DFT results

| compound | method | remark | result |
|---|---|---|---|
| FeC2N2S2 in bilayer form | r2SCAN+rVV10 | this method failed a lab check: normal stiffness | layer-breathing force constant per unit area (Kz) 46.8 GPa/nm |
| bilayer CuSe2Br | r2SCAN+rVV10 | this method failed a lab check: normal stiffness | layer-breathing force constant per unit area (Kz) 48.8 GPa/nm |
| bilayer PdTeI2 | r2SCAN+rVV10 | this method failed a lab check: normal stiffness | layer-breathing force constant per unit area (Kz) 36.2 GPa/nm |
| bilayer LaI2 | r2SCAN+rVV10 | this method failed a lab check: normal stiffness | layer-breathing force constant per unit area (Kz) 38.7 GPa/nm |
| CrCu2Se4 in bilayer form | r2SCAN+rVV10 | - | layer-breathing force constant per unit area (Kz) 63.3 GPa/nm; shear-mode force constant per unit area 24.3 GPa/nm; interlayer gap d_gap (nucleus to nucleus) 2.500 angstrom |
| BiI3 in bilayer form | r2SCAN+rVV10 | this method failed a lab check: normal stiffness | layer-breathing force constant per unit area (Kz) 31.0 GPa/nm |
| bilayer ScCl3 | r2SCAN+rVV10 | this method failed a lab check: normal stiffness | layer-breathing force constant per unit area (Kz) 41.6 GPa/nm |
| bilayer LiNH3I | r2SCAN+rVV10 | this method failed a lab check: normal stiffness | layer-breathing force constant per unit area (Kz) 39.9 GPa/nm |
| SnPHO3 in bilayer form | r2SCAN+rVV10 | this method failed a lab check: normal stiffness | layer-breathing force constant per unit area (Kz) 67.3 GPa/nm |
| bilayer TiTe3 | r2SCAN+rVV10 | - | layer-breathing force constant per unit area (Kz) 57.2 GPa/nm; shear-mode force constant per unit area 13.2 GPa/nm; interlayer gap d_gap (nucleus to nucleus) 3.351 angstrom |
| Ni2PTe2 in bilayer form | r2SCAN+rVV10 | - | layer-breathing force constant per unit area (Kz) 46.9 GPa/nm; shear-mode force constant per unit area 4.3 GPa/nm; interlayer gap d_gap (nucleus to nucleus) 3.556 angstrom |
| bilayer TaFe2Te2 | r2SCAN+rVV10 | - | layer-breathing force constant per unit area (Kz) 54.0 GPa/nm; interlayer gap d_gap (nucleus to nucleus) 3.403 angstrom |
| Nb2SiTe4 in bilayer form | r2SCAN+rVV10 | - | layer-breathing force constant per unit area (Kz) 50.1 GPa/nm; shear-mode force constant per unit area 15.4 GPa/nm; interlayer gap d_gap (nucleus to nucleus) 3.429 angstrom |
| PbBi2S4 in bilayer form | r2SCAN+rVV10 | - | layer-breathing force constant per unit area (Kz) 36.1 GPa/nm; shear-mode force constant per unit area 16.4 GPa/nm; interlayer gap d_gap (nucleus to nucleus) 2.761 angstrom |
| Ta2Te3 in bilayer form | r2SCAN+rVV10 | - | layer-breathing force constant per unit area (Kz) 65.0 GPa/nm; shear-mode force constant per unit area 17.2 GPa/nm; interlayer gap d_gap (nucleus to nucleus) 2.415 angstrom |
| GeTe in bilayer form | r2SCAN+rVV10 | this method failed a lab check: normal stiffness | layer-breathing force constant per unit area (Kz) 48.8 GPa/nm |
| AgCSO3F3 in bilayer form | r2SCAN+rVV10 | this method failed a lab check: normal stiffness | layer-breathing force constant per unit area (Kz) 39.9 GPa/nm |
| HfNCl in bilayer form | r2SCAN+rVV10 | this method failed a lab check: normal stiffness | layer-breathing force constant per unit area (Kz) 49.9 GPa/nm |
| GeSe in bilayer form | r2SCAN+rVV10 | this method failed a lab check: normal stiffness | layer-breathing force constant per unit area (Kz) 84.4 GPa/nm |
| SrBi2O4 in bilayer form | r2SCAN+rVV10 | this method failed a lab check: normal stiffness | layer-breathing force constant per unit area (Kz) 60.3 GPa/nm |
| bilayer MgBr2 | r2SCAN+rVV10 | this method failed a lab check: normal stiffness | layer-breathing force constant per unit area (Kz) 38.3 GPa/nm |
| Pb3As2Te6 in bilayer form | r2SCAN+rVV10 | - | layer-breathing force constant per unit area (Kz) 26.7 GPa/nm; shear-mode force constant per unit area 17.3 GPa/nm; interlayer gap d_gap (nucleus to nucleus) 2.711 angstrom |
| Nb2PtS6 in bilayer form | r2SCAN+rVV10 | - | layer-breathing force constant per unit area (Kz) 66.4 GPa/nm; shear-mode force constant per unit area 26.2 GPa/nm; interlayer gap d_gap (nucleus to nucleus) 2.259 angstrom |
| bilayer ZrNI | r2SCAN+rVV10 | this method failed a lab check: normal stiffness | layer-breathing force constant per unit area (Kz) 37.1 GPa/nm |